Simulation summary

crystal; space group; method; result
Mn2FeAl; No. 44; r2SCAN; net spin moment 0.00 Bohr magnetons per atom
Cd2Ru(CN)6; P-31m; r2SCAN; bulk elastic modulus 64 GPa
ZnFeF5; No. 14; r²SCAN+U; "energy above hull (E_hull) 54 meV/atom; density ρ 4.10 g/cc"
Rb2AgLuF6; No. 87; r2SCAN; "elastic tensor component C11 55.3 GPa; elastic tensor component C12 35.5 GPa; elastic tensor component C13 39.2 GPa; elastic tensor component C33 73.6 GPa; elastic tensor component C44 2.9 GPa; elastic tensor component C66 15.0 GPa"